Computed values

r2SCAN+rVV10 predicts that Y-substituted polar orthorhombic Hf0.5Zr0.5O2 with Y on 6.25% of cation sites and 1.56% of the O sites vacant to compensate it ((001) film at 0% biaxial strain, one quasi-random Hf15Zr15Y2O63 cell, single domain, axis 1 the long one and 3 along the polarization as counted from fluorite) (remark: not checked against measurements) has a piezoelectric modulus e33 of -1.42 C/m2, a piezoelectric modulus e31 of -1.28 C/m2, a piezoelectric modulus e32 of -1.56 C/m2, a piezoelectric modulus e15 of -0.18 C/m2 and a piezoelectric modulus e24 of 0.65 C/m2.
B2GP-PLYP-D3(BJ)//ωB97X-D3(BJ) gives the gas-phase ion-pair formation e⁻ + CoS2 → CoS⁺ + S⁻ + e⁻ (remark: not checked against measurements; a ground state's spin is unsure) a thermochemical onset at 0 K of 8.39 eV.
HSE06 (relaxed in HSE06) + transition-state theory with r2SCAN prefactors predicts that hydrogen interstitial (H_i) in low-density amorphous InGaZnO4, density 4.75 g/cc (168-atom sample no. 1) (remark: a learned potential made the glass; the activation energy is too high, to judge by measurements) has an E_a from an Arrhenius fit of the defect diffusivity over 100–400 °C, charge state +1 of 1.04 eV and a log D_0 (base 10, D_0 in cm²/s) from the Arrhenius relation D = D_0 exp(-E_a/kT), q = +1, 100 to 400 °C of -2.0.
r2SCAN + spin-orbit coupling + Boltzmann transport with a constant relaxation time gives the calcium platinum silicide CaPtSi in P2_1/c, no. 14 (r2SCAN structure, axes b < a < c) (remark: the same calculation in r2SCAN missed its lab check on Hall coefficients for a constant mean free path; a component's sign depends on the scattering that is assumed) an orientationally averaged weak-field ordinary Hall coefficient at 295 K of 7.19 ×10⁻¹⁰ m³/C.
scalar-relativistic r2SCAN predicts that an isolated pair of neutral W and Pt atoms (lowest electronic state found, relative to the separate atoms) (remark: not checked against measurements; lacks spin-orbit coupling, which matters here) has a pair potential V(r) at r = 1.1 Å of 180.3 eV, a pair potential V(r) at r = 1.2 Å of 109.7 eV, a pair potential V(r) at r = 1.3 Å of 66.33 eV, a pair potential V(r) at r = 1.4 Å of 39.44 eV, a pair potential V(r) at r = 1.5 Å of 22.44 eV and a pair potential V(r) at r = 1.6 Å of 11.76 eV.
ωB97X-D3(BJ) predicts that gaseous Ni(O2CH)⁺ (triplet, cation of: (formato)nickel) has a Hirshfeld atomic charge of Ni of 0.97 e, a Hirshfeld charge on the formato ligand of 0.03 e, a spin population (Hirshfeld) of the nickel atom of 1.68 and a Hirshfeld spin population on the formato ligand of 0.32.
ωB97M-V//r2SCAN+rVV10 predicts that the reaction O-H* + AlMe2(OiPr) → O-AlMe(OiPr)* + CH4 (AlMe2(OiPr) = isopropoxodimethylaluminium) on methyl-functionalized amorphous SiO2 (model of SiOCH) with 2.8 Si-CH3/nm² and 1.4 OH/nm² (1.45 nm² cell) (remark: not checked against measurements; one patch of a glass that a learned potential made; the slab may have a lower form) has a final-state energy with products adsorbed, relative to reactants at infinite separation of -2.49 eV, a reaction energy from the separated reactants to the separated products of -2.30 eV and a by-product desorption energy of 0.20 eV.
PBE0-D3(BJ)//ωB97X-D3(BJ) predicts that the gas-phase dissociative ionization e⁻ + GaMe2(PH3) → GaMe(PH3) + CH3⁺ + 2 e⁻ (remark: not checked against measurements) has a thermochemical onset at 0 K of 11.65 eV.
r2SCAN+rVV10 predicts that a free-standing (100) film of 8 cation layers cut from tetragonal (P42/nmc) ZrO2 (indexed on a 3.6 × 3.6 × 5.2 Å cell, 1×2 cell, bare) (remark: not checked against measurements; it may have no barrier to the lower form; only metastable) has an ECoN in cation layer 1 (numbered from the side with the higher vacuum level) of 5.5, an ECoN in cation layer 2 (numbered from the side with the higher vacuum level) of 6.3, an ECoN in cation layer 3 (numbered from the side with the higher vacuum level) of 7.0, an ECoN in cation layer 4 (numbered from the side with the higher vacuum level) of 6.6, an ECoN in cation layer 5 (numbered from the side with the higher vacuum level) of 6.8 and an ECoN in cation layer 6 (numbered from the side with the higher vacuum level) of 6.4.
CCSD(T)//ωB97X-D3(BJ) predicts that the gas-phase dissociative electron attachment e⁻ + AlH2(NEtMe2) → AlH2⁻ + NEtMe2 (remark: not checked against measurements) has a thermochemical onset at 0 K of 0.11 eV.
HSE06 on r2SCAN geometries predicts that an O atom (bonded to 3 In and 1 Zn; 3.50 Å from the defect) (the higher in coupling of 2 such) at an O vacancy (charge 0; the missing O was bonded to 2 In and 1 Ga; nearest metals Ga at 1.6 Å, In at 1.7 Å, In at 2.2 Å, Zn at 3.8 Å and In at 3.9 Å) in amorphous In-Ga-Zn-O (In:Ga:Zn = 2:1:1) (remark: such values missed their lab check; a learned potential made the glass) has a ¹⁷O QCC (C_Q) of 2.31 MHz.
PBEsol predicts that Ge substituting for Si in β-Si3N4 (charge -2, Ge relaxed off the site, like an interstitial beside a vacancy) (remark: its small supercell probably lowers the symmetry) has an on-site IFC of Ge (softest axis) of 11.8 eV/Å², an intermediate principal value of the onsite force-constant tensor Φ_ii of the germanium atom of 12.3 eV/Å² and an on-site IFC of Ge (stiffest axis) of 21.0 eV/Å².
harmonic transition-state theory on RPBE//rev-vdW-DF2 predicts that the loss of one H atom from adsorbed N2H4 to the Mo(110) surface, leaving NH2NH* and H*, at an oxygen precoverage of 8.0 atoms per nm² (1.12 nm² cell) (remark: the barrier may be too high, as the path starts above the reactants' lowest state) has a base-10 logarithm of the forward reaction rate constant in s⁻¹ at 200 °C of 1.4, a base-10 logarithm of the forward reaction rate constant in s⁻¹ at 300 °C of 3.3, a base-10 logarithm of the forward reaction rate constant in s⁻¹ at 400 °C of 4.6 and a log₁₀(k_−1/s⁻¹), reverse step, per site with θ = 1 for each reacting adsorbate, T = 300 °C of -2.3.
r²SCAN gives P substituting for Al at the coincidence interface of Al3Sc(111) with N-terminated TiN(111) (one solute atom per 0.87 nm², matched at 1:4 surface cells, rotated by 0°, TiN strained by -3.4% and -3.4%) (remark: not checked against measurements; an idealized interface, with no sites tried inside the TiN) a lowest segregation energy, referenced to a substitutional site in bulk Al3Sc (negative values favour segregation) of -0.34 eV.
rev-vdW-DF2//r2SCAN+rVV10 gives the reaction [C2H3O2]* + MoO2Cl2 → Cl* + [C2H3O2]MoO2Cl* at a full inhibitor layer of acetic acid (bound by AcOH → C2H3O2* + ½ H2; 7.6 per nm²) on Ru(0001) (clean surface) (1.57 nm² cell) (remark: not checked against measurements) a final-state energy with products adsorbed, relative to reactants at infinite separation of 0.52 eV.
ωB97M-V//ωB97X-D3(BJ) predicts that the gas-phase dissociative electron attachment e⁻ + TiF2(NMe2) → TiF2 + NMe2⁻ (remark: not checked against measurements) has a thermochemical onset at 0 K of 3.12 eV.
r²SCAN predicts that N on As's site next to interstitial H in zinc-blende GaAs in F-43m (charge +1, atom: As with 4 Ga at 2.38 to 2.49 Å, 3.6 Å from the defect) has a QTAIM atomic charge of As in the ground state of -0.66 e and a shift in the QTAIM atomic charge of As from its value in the defect-free crystal of 0.01 e.
LAK + Landauer transport gives the Ti-terminated rock-salt TiN(111) / fcc Rh(111) junction (listed from the bottom up, matched at 7:9 surface cells, strained by up to 0.9%, each crystal's close-packed rows turned from the last one's by 19°) (remark: the same calculation in r2SCAN missed its lab check on sharp joins of pure metals; an idealized interface) a specific resistance (resistance × area) of 0.839 fΩ m², a mean probability of reflection for electrons arriving from the underlying TiN of 47.6 %, a mean reflection coefficient for electrons arriving from the top Rh layer of 69.1 % and an areal Landauer conductance of 0.6952 ×10¹⁵ S/m².
r²SCAN gives the F interstitial in argutite (GeO2) (in the lowest form on its migration path) (remark: a rival form or path lies close; not checked against measurements) an algebraically smallest eigenvalue of P_ij, the elastic dipole tensor, in the +1 charge state with E_F at the valence-band edge (positive if the crystal expands) of 11.3 eV, an intermediate principal value of the elastic dipole tensor (positive = expansive) for charge state +1, Fermi level at the VBM of 15.6 eV and a highest elastic dipole principal value for the defect with charge +1, Fermi level at the top of the valence band (expansion positive) of 24.8 eV.
r2SCAN+rVV10 gives a coherent epitaxial Zn film on Mo(110) (2 monolayers) a work function of 4.55 eV, a shortest adlayer–Mo(substrate) interatomic distance, first adlayer of 2.68 Å, a net atomic charge from Bader analysis, per first-layer atom of -0.08 e and a size of the outermost atomic layer's Hirshfeld spin moment, per atom of 0.00 μ_B.
r2SCAN-D4//ωB97X-D3(BJ) gives the gas-phase dissociation hmds → (CH3)3SiN + SiMe3 (parent molecule: bis(trimethylsilyl)aminyl radical) (remark: not checked against measurements) a bond dissociation energy (BDE) at 0 K of 4.27 eV.
optB88-vdW//rev-vdW-DF2 predicts that dissociation of adsorbed SiF2CH3 into adsorbed SiFCH3 and an adsorbed F atom on Ni-terminated δ-Ni2Si(100) (axes b < a < c) (remark: the same calculation in rev-vdW-DF2 missed its lab check) has a forward activation barrier from the adsorbed reactant of 0.83 eV.
r2SCAN with HSE06 band edges predicts that C on O's site in beta-Ga2O3 in C2/m (on the 4i site with 3 Ga neighbours at a mean 1.87 Å) (remark: a charge may not be stable; the host's gap may be too narrow) has an ε(3+/2+) − E_v of 1.77 eV, an E_c − ε(3+/2+) of 2.42 eV, an ε(2+/1+) − E_v of 1.84 eV, an E_c − ε(2+/1+) of 2.36 eV, an ε(1+/0) − E_v of 1.96 eV and an E_c − ε(1+/0) of 2.24 eV.
RPBE on r2SCAN geometries predicts that dissolved Li in NiAl in Pm-3m (rich limits set by the pure elements or spontaneous vacancies, ignoring other compounds) (remark: the same calculation in r2SCAN missed its lab check; this route is in doubt) has an equilibrium activation energy for diffusion by the Ni vacancy mechanism, relative to its most stable site (Ni-rich limit) of 4.70 eV, an activation energy for Al-vacancy-mediated diffusion at equilibrium under Ni-rich conditions, referenced to the most stable site of 2.61 eV, an activation energy for Ni-vacancy-mediated diffusion at equilibrium under Al-rich conditions, referenced to the most stable site of 2.41 eV and an equilibrium activation energy for diffusion by the Al vacancy mechanism, relative to its most stable site (Al-rich limit) of 4.48 eV.